Crystal & Symmetry & System & Functional & Remark & Work function Φ [eV] & expt. \\
\hline
YLi3As2 & - & thin (10-10)-oriented layer, thickness t ≈ 11 Å (ordered-cell indices), In substitution at the outermost Li sites & HSEsol & doubtful: this k-mesh is coarse for a metal & 5.0 & - \\
W2P3 & C2/m, monoclinic & (100) surface, film thickness 10.4 Å & PBEsol & - & 5.4 & - \\
AlB2-type TiB2 & - & (10-11) surface, film thickness 12.1 Å & r2SCAN & - & 4.6 & TiB2 (P6/mmm): work function = 3.95 eV (Richardson constant A = 35 A/cm2/K2, thermionic emission) \\
Pt4BaB4 & I4/m, tetragonal & (001) surface, film thickness 7.0 Å & HSE06 & doubtful: the cells may differ in a second way, such as a distortion that only some of them made, so their differences needn't come from the stated change & 3.7 & - \\
PtZrGe & Pnma, orthorhombic & (001) surface, film thickness 7.7 Å & LDA & doubtful & 4.2 & - \\
Sn6Pd4La & I-42m, tetragonal & (001) surface, film thickness 10.0 Å & r²SCAN+D3(BJ) & - & 4.5 & - \\
In5Rh2Ba & Immm, orthorhombic & (010) surface, film thickness 11.7 Å & r2SCAN & - & 3.7 & - \\
Ag3Cu & P4/nmm & (100) surface, 5.7 Å film & r²SCAN+D3(BJ)-ATM & - & 4.2 & - \\